Computed values

formula & space group & theory & remark & electron effective mass [m_e] \\
\hline
LiCdAs & P63mc & DFT-r2SCAN & doubtful: the gap is so narrow that the bands may be inverted & 0.03 \\
monoclinic BaSrCa₃Te₅ & Cm & DFT-r2SCAN & doubtful & 0.38 \\
Na2SeI4 & I4/mmm & DFT-HSE06 & doubtful & 0.40 \\
Tl2NaRhF6 & Fm-3m & DFT (LDA) & - & 0.76 \\
orthorhombic Mg₂Cd₂BeSe₅ & Imm2 & DFT-HSE06 & - & 0.18 \\
rhombohedral BaSrSbCl & R3m & DFT-PBEsol & - & 0.40 \\
In2SnF4 & I4/mmm & r2SCAN+rVV10 & - & 0.27 \\
monoclinic Cu₂CdGeS₃Te & Cm & DFT-HSE06 & - & 0.15 \\
Ba2CaB2O6 & R-3m & DFT-r2SCAN & - & 0.53 \\
ZnInAlSeTe3 & P1 & HSE12 & doubtful & 0.18 \\
tetragonal Ba₄PbTe₅ & I4/mmm & vdW-DF2 & - & 0.21 \\
CuPF6 & Fm-3m & optB88-vdW & - & 0.54 \\
orthorhombic Na₃TaS₂Se₂ & Fmm2 & DFT (LDA) & - & 1.60 \\
monoclinic cesium nitrite & Cm & DFT-r2SCAN & doubtful & 5.76 \\
rhombohedral Pb₂HgSnSe₄ & R-3m & AM05 & doubtful: the gap is so narrow that the bands may be inverted & 0.12 \\
hexagonal lithium zinc phosphide & P6₃mc & DFT-r2SCAN & - & 0.23 \\